Simulation summary

Tl3CuNb2Se12 (space group P21/c); r2SCAN+D4; calculated band gap E_g 1.23 eV